compound	space group	system	theory	remark	surface energy per unit area [J m-2]
intermetallic Ta$_2$Cr	#139	(001) face, 9.7 Å film	OFR2	doubtful: it includes the strain energy of another functional's geometry	2.7
Hf4TiN5	I4/m	(110) surface, 10.0 Å film	PBEsol	-	2.5
Ge$_4$S$_2$SeTe	#11	(010) face, 9.8 Å film	PBEsol	-	0.3
magnesium yttrium fluoride (MgY$_2$F$_8$)	#12	(001) face, 12.9 Å film	HISS	doubtful: it includes the strain energy of another functional's geometry	0.7
gold bismuth antimonide (AuBi$_2$Sb)	#166	(10$\bar{1}$0) face, 6.2 Å film	PET-OMAD-S (machine-learned potential)	-	0.5
IrCo2Al4	R-3m	(0001) surface, 12.9 Å film	r2SCAN	-	1.9
CdSbO$_2$Cl	#11	(110) face, 6.6 Å film	r2SCAN+rVV10	-	0.6
intermetallic TaW	#2	(001) face, 9.1 Å film	LDA	doubtful: it includes the strain energy of another functional's geometry	3.0
intermetallic Ag$_3$In	#59	(001) face, 15.3 Å film	PBEsol	-	0.8
intermetallic ScPtNiGa	#187	(11$\bar{2}$0) face, 6.2 Å film	MACE-MPA-0 (machine-learned potential)	-	1.4
Sc$_4$CNO$_2$	#139	(100) face, 9.0 Å film	HISS	doubtful: it includes the strain energy of another functional's geometry	1.2
RbMnO4	Pnma	(001) surface, 7.6 Å film	r2SCAN	-	0.1
W2NiB2	Immm	(010) surface, 6.8 Å film	r2SCAN	-	3.3
intermetallic Ta$_3$W	#166	(0001) face, 5.6 Å film	TM	doubtful: it includes the strain energy of another functional's geometry	3.5
scandium indium selenide (ScInSe$_2$)	#166	(11$\bar{2}$0) face, 7.7 Å film	LDA	doubtful: it includes the strain energy of another functional's geometry	0.7
intermetallic Y$_3$ScAl$_4$	#123	(110) face, 7.4 Å film	AM05	doubtful: it includes the strain energy of another functional's geometry	1.4
intermetallic Rh$_4$CoGa$_5$	#123	(110) face, 4.2 Å film	PET-OMat-S (machine-learned potential)	-	1.3
Mg5Zn	P4/mmm	(110) surface, 11.2 Å film	rev-vdW-DF2	doubtful: it includes the strain energy of another functional's geometry	0.8
ytterbium nickel germanide (YbNi$_2$Ge$_2$)	#139	(100) face, 6.0 Å film	PET-OMat-S (machine-learned potential)	-	1.4
intermetallic Fe$_5$NiAl$_6$	#65	(010) face, 6.0 Å film	MS-PBEl	doubtful: it includes the strain energy of another functional's geometry	2.1
PbSnSSe	#11	(010) face, 4.2 Å film	HSE06	-	0.1
intermetallic PtAg$_2$	#10	(100) face, 6.9 Å film	PET-MAD-S 1.6 (machine-learned potential)	-	1.1
CrMoCN	P3m1	(11-20) surface, 5.6 Å film	r2SCAN+rVV10	doubtful: it includes the strain energy of another functional's geometry	2.9
intermetallic YScIr	#62	(001) face, 8.6 Å film	MACE-MPA-0 (machine-learned potential)	-	1.0